DFT results

the gas-phase dissociative electron attachment e⁻ + AlCl(NEtMe) → Al(NEtMe) + Cl⁻
functional: CCSD(T)//ωB97X-D3(BJ)
remark: not checked against measurements
Eth (thermochemical, 0 K): -0.23 eV

alpha-Al2O3 (R-3c), interstitial O, net spin 1 μB at charge -1 and 0 μB at charge -2
functional: DFT-HSE06
remark: one charge is never the lowest (negative U); from an extrapolated curve; such barriers missed their lab check, and real ones can be far lower
ΔEb for hole capture, q = -2 (classical, from potential energy curves along the configuration coordinate): 0.23 eV

monoclinic HfO2, Nb–vacancy complex (Nb_{Hf}–V_{O}), on the O site with 3 Hf neighbours at a mean 2.08 Å, net spin 1 μB at charge -2 and 2 μB at charge -3, in a metastable form at charge -2
functional: DFT-r2SCAN
remark: the spin is unsure
total mass-weighted distortion ΔQ (-2/-3): 3.05 amu^½ Å
largest atom displacement on changing charge state, -2/-3: 0.19 Å

amorphous In-Ga-Zn oxide (In:Ga:Zn = 2:1:2), In atom (bonded to 6 O; 3.41 Å from the defect) at interstitial H (charge +1; as a hydroxyl; nearest metals In at 2.6 Å, In at 2.7 Å, Zn at 2.7 Å, Zn at 2.8 Å and Zn at 3.0 Å)
functional: LAK on r2SCAN geometries
remark: such values missed their lab check, which had only other elements; a learned potential made the glass
quadrupole coupling constant C_Q of ¹¹⁵In: 157 MHz

Ga2O3 in the amorphous phase, O atom (bonded to 3 Ga; 2.72 Å from the defect) at an O vacancy (charge +2; the missing O was bonded to 4 Ga; nearest metals Ga at 2.1 Å, Ga at 2.2 Å, Ga at 2.3 Å, Ga at 2.4 Å and Ga at 3.3 Å)
functional: HSE06 on r2SCAN geometries
remark: such values missed their lab check; a learned potential made the glass; the sign means little, as η is near 1
oxygen-17 quadrupolar coupling C_Q: -4.16 MHz

CF3⁻ + Al(CF3)2 fragmentation channel of gas-phase Al(CF3)3⁻
functional: ωB97M-V//ωB97X-D3(BJ)
remark: not checked against measurements
dissociation energy at 0 K: 3.70 eV

(2×2)-O_fcc/Ir(111) at θ_O = 0.25, C atom (bonded to 3 H and C) of intact adsorbed EtSH, coverage 0.98 per nm²
functional: r2SCAN+rVV10
C–H bond length: 1.09 Å
interatomic distance between bonded C atoms: 1.52 Å
height above the topmost non-hydrogen atom of the adsorbate-free surface: 3.5 Å

surface reaction CH3CH2CH2CH2_ads → CH3CH2CH2CH_ads + H_ads on NiSi(111), Ni/Si termination
functional: harmonic transition-state theory on r2SCAN+rVV10//rev-vdW-DF2
remark: the same calculation in rev-vdW-DF2 missed its lab check on barriers; the barrier may be too low, as DFT didn't follow the whole path
log10(kf/s⁻¹) at 200 °C: -0.7
log10(kf/s⁻¹) at 300 °C: 1.7
log10(kf/s⁻¹) at 400 °C: 3.3
lg(k_rev/s⁻¹) at 300 °C, site-normalised, unit coverages: 1.4

LaPdSb2 (P4/nmm), r2SCAN structure
functional: r2SCAN + spin-orbit coupling + Boltzmann transport with a constant mean free path
remark: the same calculation in r2SCAN missed its lab check; without dispersion, so weakly bound layers or chains may lie too far apart; the mean Hall coefficient's sign depends on the scattering that is assumed; so anisotropic that a polycrystal's value can lie far from the mean
normal Hall coefficient at 295 K (low field along a, negative for n-type conduction): 2.92 ×10⁻¹⁰ m³/C
RH (ordinary, B → 0, B ∥ c, T = 295 K, negative if electron-like): 2.10 ×10⁻¹⁰ m³/C
ordinary RH at 295 K (low-field limit, directional average, negative if electron-like): 2.64 ×10⁻¹⁰ m³/C

bare C54-TiSi2(001), tetrakis(dimethylamido)hafnium adsorbed on a full inhibitor layer of (dimethylamino)trimethylsilane (bound by SiMe3(NMe2) → SiC3H9* + C2H6N*; 1.3 per nm²), 1.57 nm² cell
functional: optB88-vdW//r2SCAN+rVV10
remark: not checked against measurements; the slab has a lower form
E_ads of the molecule (negative = bound): -0.91 eV

amorphous In-Ga-Zn oxide (In:Ga:Zn = 1:1:4), O atom (bonded to 1 In, 1 Ga and 1 Zn; 3.45 Å from the defect) at interstitial H (charge -1; as a hydroxyl; nearest metals Zn at 2.5 Å, Zn at 2.6 Å, In at 2.7 Å, In at 2.8 Å and Zn at 2.9 Å)
functional: DFT-r2SCAN
remark: such values missed their lab check; a learned potential made the glass; it may ionize in a larger cell; metals trap two of the electrons, and in HSE06 such forms are almost never as stable as charge +1
oxygen-17 quadrupolar coupling C_Q: -4.09 MHz
asymmetry parameter η of the electric field gradient tensor: 0.87

amorphous SiO2 slab with 4.1 Si-bound CH3 groups per nm² of surface, etch step (*O)3Si(CH3) + H2O(g) → (*O)3Si(OH) + CH4(g) (H2O replacing CH3), at the Si that starts bonded to O at 1.61, O at 1.64, O at 1.66 and C at 1.84 Å, whose 1.84 Å bond breaks, 1.45 nm² cell
functional: HSE06-D3(BJ)//r2SCAN+rVV10 with a ωB97M-V cluster correction
remark: not checked against measurements; may include the release of crowding strain; one patch of a glass that a learned potential made; one site of one small amorphous model
ΔE_rxn with reactants and products at infinite separation: -1.18 eV
energy of the adsorbed products relative to the separated reactants: -1.31 eV
desorption energy E_des of the volatile product: 0.13 eV

gaseous GeF(NH2)3⁻, doublet, anion of: triaminofluorogermane
functional: ωB97X-D3(BJ)
remark: the ion is at best metastable
vibrational zero-point energy: 2.143 eV

LaNiP (P63/mmc), r2SCAN structure
functional: LAK + Boltzmann transport with a constant relaxation time
remark: the same calculation in r2SCAN missed its lab check on Hall coefficients for a constant mean free path; so anisotropic that a polycrystal's value can lie far from the mean
normal Hall coefficient at 295 K (low field along a, negative for n-type conduction): 5.86 ×10⁻¹⁰ m³/C
RH (ordinary, B → 0, B ∥ c, T = 295 K, negative if electron-like): 10.2 ×10⁻¹⁰ m³/C
ordinary RH at 295 K (low-field limit, directional average, negative if electron-like): 7.31 ×10⁻¹⁰ m³/C

amorphous AlN, one N2 molecule, at one cell's lowest site, centred 2.27 Å from the nearest atom of the undisturbed glass, closest contact N to Al 2.11 Å
functional: PBE0-D3(BJ) on r2SCAN+rVV10 geometries
remark: not checked against measurements; a learned potential made the glass; for the intact gas, which may also react with the glass; the gas is partly an ion, which semilocal DFT favours
solution energy (relative to the free gas, negative if bound): 3.10 eV

zinc blende Si0.5Ge0.5, H interstitial migration, an ordered alloy, path: the lowest for long-range travel, charge +1
functional: DFT-HSE06
remark: not checked against measurements
lowest eigenvalue of the saddle-point elastic dipole tensor relative to the orientation-averaged ground state (positive for lattice expansion): -4.0 eV
intermediate principal component of the activation elastic dipole, saddle point minus orientation-averaged ground state (positive if it expands the crystal): -3.3 eV
ΔP_max, largest principal elastic dipole of the transition state after subtracting the orientation-averaged ground-state dipole (positive for dilatation of the crystal): -1.6 eV